According to CCSD(T)//ωB97X-D3(BJ), H⁻ formation from gaseous BH(OH)2 by electron-induced ion-pair dissociation, leaving B(OH)2⁺ (remark: not checked against measurements) has a thermochemical onset at 0 K of 10.62 eV.
At the transition-state theory on optB88-vdW//r2SCAN+rVV10 (no better than guessing on published processes) level, the initial uptake of tricarbonyl(2,3-dimethylbutadiene)ruthenium after the inhibitor 3-hexyne (100 Pa; a layer with a one-molecule gap in each cell wherever it stays) on bare Ru(0001) vs. methylated amorphous SiO2 standing in for SiOCH, σ(Si-CH3) = 2.8 nm⁻², σ(OH) = 1.4 nm⁻² (precursor at 10 Pa) (remark: r2SCAN+rVV10 missed its lab check on sticking probabilities; first steps on ideal surfaces, not a film's selectivity; one patch of a glass that a learned potential made; the slab may have a lower form; this approach missed its lab check on selectivity; uptake on Ru(0001) is rough; uptake on SiOCH may be too low) shows a log10 of the uptake rate ratio of Ru(0001) to SiOCH at 150 °C of -6.6.
According to PBE0-D3(BJ)//ωB97X-D3(BJ), the gas-phase reaction Hf(CH3O)(MeCp)2(CH3) + Si(NH2)4 → Hf(NHSi(NH2)3)(CH3O)(MeCp)(CH3) + MeCpH (second reactant: a molecular model of an amino group; surface modeled: silicon nitride; MeCpH: 1-methylcyclopentadiene) (remark: not checked against measurements; the new group bends back onto the metal, which a surface may not allow) has an enthalpy of reaction at 298 K of 33.4 kJ/mol.
At the RPBE//rev-vdW-DF2 level, CH3NHCH(a) → CH3NHC(a) + H(a) on the Co(0001) facet (remark: not checked against measurements) shows a reaction energy with each species adsorbed separately of -0.71 eV.
At the ωB97M-V//ωB97X-D3(BJ) level, gaseous PFCl⁻ (anion of: chlorofluorophosphorus) shows a ground-state multiplicity of 1.
At the r2SCAN ΔSCF on r2SCAN+rVV10 geometries level, a Cl atom (bonded to 2 Zn of the surface; one of 2 alike) of the adsorbed product of the step HfCl3* → HfCl2* + Cl* (earlier: HfCl4 dissociates at its bond to Cl) on pristine wurtzite ZnO(10-10) (coverage 0.75 per nm²) (remark: not checked against measurements; the product may have lower forms) shows a ΔBE(Cl 2p3/2) vs. Cl bonded to Hf in HfCl4(g) of -1.91 eV, an initial-state component of the Cl 2p3/2 binding energy shift with respect to Cl bound to Hf in gaseous HfCl4 of -0.54 eV and a final-state contribution to the Cl 2p3/2 core-level shift relative to Cl bonded to Hf in gas-phase HfCl4 of -1.37 eV.
At the RPBE on r2SCAN+rVV10 geometries level, one V atom on free-standing monolayer 1H-WSe2 with two Se vacancies, one in each face and as close as they can be (remark: not checked against measurements) shows a through-sheet diffusion barrier from where the atom lands of 1.97 eV.
At the ωB97X-D3(BJ) level, gaseous Zr(OiPr)2 (name: diisopropoxozirconium) (remark: a ground state's spin is unsure) shows a Zr–O interatomic distance (central atom to ligand) of 1.900 Å and an angle between two Zr–O bonds of 124 °.
At the optB88-vdW//rev-vdW-DF2 level, RhCl(PF3)2* → RhCl(PF3)* + PF3* on Rh(111) precovered with 2.5 Cl atoms/nm² (1.57 nm² cell) (remark: the same calculation in rev-vdW-DF2 missed its lab check on clean surfaces' barriers; it may split as it lands; no saddle, as the path falls straight to the products) shows a forward barrier on the proposed reaction coordinate, measured from the adsorbed reactant of 0.01 eV.
At the r2SCAN+rVV10 level, wurtzite-type AlN with zinc substituted on 8.33% and silicon on 8.33% of the cation sites ((0001) film at -1% biaxial strain, one quasi-random Al40Zn4Si4N48 cell) (remark: the same calculation in HSE06 missed its lab check) shows a theoretical bandgap energy (counting any defect levels) of 3.96 eV.
According to scalar-relativistic CCSD(T), the vanadium–cadmium neutral-atom pair in isolation (lowest electronic state found, head-on collision, by centre-of-mass energy) (remark: not checked against measurements) has a r_min(E = 1000 eV) of 0.604 Å and a r_min(E = 3000 eV) of 0.420 Å.
At the RPBE//rev-vdW-DF2 level, Ti2P (P-62m) (remark: not checked against measurements) shows a heat of formation (from solid Ti and black phosphorus) of -1.05 eV atom⁻¹.
At the DFT-PBEsol level, polar Pca2₁ Hf0.5Zr0.5O2 containing Sc on 6.25% of cation sites together with compensating O-site vacancies on 1.56% of O sites (clamped to the polar phase's (001) plane at +3% biaxial strain, in its own lowest orientation, one quasi-random Hf15Zr15Sc2O63 cell) (remark: not checked against measurements) shows a relative energy with respect to the ferroelectric Pca2_1 film of -22.7 meV per formula unit.
At the r2SCAN+rVV10 level, a (110)-oriented rock-salt MgO/BeO superlattice (7 and 1 cation planes in turn, stress-free, space group Pm, pseudocubic axes a ≤ b) (remark: not checked against measurements) shows an a of 4.154 Å, a unit-cell dimension b of 4.154 Å, a c of 4.205 Å, a V per formula unit of 18.14 Å3 and a largest cell-angle deviation Δθ_max from 90° of 0.8 °.
At the B2GP-PLYP-D3(BJ)//ωB97X-D3(BJ) level, the gas-phase dissociative ionization e⁻ + InHMeCl → InHCl + CH3⁺ + 2 e⁻ (remark: not checked against measurements) shows a thermochemical onset at 0 K of 12.41 eV.
According to LAK on r2SCAN geometries, an In atom (bonded to 4 O; 3.99 Å from the defect) at an O vacancy holding one H (charge -1; as H on metal; the missing O was bonded to 2 In and 1 Ga; nearest metals In at 1.9 Å, In at 2.1 Å, Ga at 2.9 Å, In at 3.1 Å and Ga at 3.2 Å) in amorphous InGaZnO_x (In/Ga/Zn molar ratio 4/2/3) (remark: such values missed their lab check, which had only other elements; a learned potential made the glass; it may ionize in a larger cell; metals trap two of the electrons, and in HSE06 such forms are almost never as stable as charge +1; includes a lasting rearrangement of the glass) has a ¹¹⁵In quadrupolar coupling constant C_Q of 363 MHz.
At the B3LYP-D4/C-PCM level, the second transition state in the aqueous cleavage of the Sn-O bond of Sn(CH3)(OH)2-OSn(OH)2CH3 (a cluster model of a tin-oxo resist) by HF2⁻ (3 further explicit waters, etchant at 1 mol/L, a path on which the metal first binds the new group; at this point: Sn-F forms) shows a Sn–O(leaving group) distance of 1.997 Å, an imaginary frequency (absolute value) of 65 cm-1, a length of the forming Sn–F bond of 2.958 Å and an angle θ between the incipient bond and the bond to the leaving group (LG) of 162 °.
At the HSE06-D3(BJ)//r2SCAN+rVV10 level, the etch step HF(g) → F (on 1 In and 1 Zn) + H (on 1 O) (HF splitting its H-F bond, starting over In and O) on bare a-InGaZnO4 slab (1.16 nm² cell) (remark: not checked against measurements; one patch of a glass that a learned potential made) shows an adsorption energy E_ads prior to reaction, with negative values for exothermic adsorption of -0.75 eV and a reaction energy from the separated reactants to the product of -1.53 eV.
According to transition-state theory on r2SCAN+rVV10, an isolated Ru adatom on Cu(110) under 3% biaxial tensile strain (remark: not checked against measurements; the adatom is metastable, as it's lower once it enters or rearranges the surface) has a jump rate per path along the easiest diffusion direction at 25 °C of 89000 s⁻¹, a jump rate per path along the easiest diffusion direction at 100 °C of 2.8e+06 s⁻¹, a jump rate per path along the easiest diffusion direction at 250 °C of 1.4e+08 s⁻¹ and a jump rate per path along the easiest diffusion direction at 400 °C of 1.2e+09 s⁻¹.
According to r2SCAN+rVV10, the reaction MoO2Cl2 → MoO2Cl* + Cl* (dissociative adsorption) on (110) face of tungsten with 0.5 monolayer of atomic oxygen in a (2×1) superstructure on threefold-coordinated hollow sites (1.13 nm² cell) (remark: not checked against measurements; other bonds change too) has a reaction energy relative to the separated reactants of -2.65 eV.
At the rev-vdW-DF2//r2SCAN+rVV10 level, the reaction [C8H17S]* + MoCl5 → Cl* + [C8H17S]MoCl4* at a full inhibitor layer of 1-octanethiol (bound by OctSH → C8H17S* + ½ H2; 5.9 per nm²) on bare Mo(110) surface (1.54 nm² cell) (remark: not checked against measurements; its electronic state is in doubt) shows a reaction energy from the separated reactants to the adsorbed products of -0.83 eV.
At the rev-vdW-DF2 level, the band of the Si-O stretch of OH bonded to Si (mixed with the motion of the slab's own bonds; the lower in wavenumber of 2 such; one mode per cell) at the reacting site before the step O-H* + Si(nPr)Cl3 → O-Si(nPr)Cl2* + HCl on OH-terminated amorphous SiO2 (4.1 OH nm⁻²) (1.5 nm² cell) (remark: one small patch, and a learned potential made the glass) shows an average length of the stretching bonds of 1.649 Å.
At the B2GP-PLYP-D3(BJ)//ωB97X-D3(BJ) level, the gas-phase dissociation ZnH(NH2) → Zn(NH2) + H (remark: not checked against measurements) shows a BDE(0 K) of 3.39 eV.
According to PBE0-D3(BJ), gaseous Y(tBu)3 has a r(Y-C) between the central atom and the ligand of 2.335 Å, an IAO partial charge of the central Y atom of 1.13 e and a net Bader charge on the Y center of 1.90 e.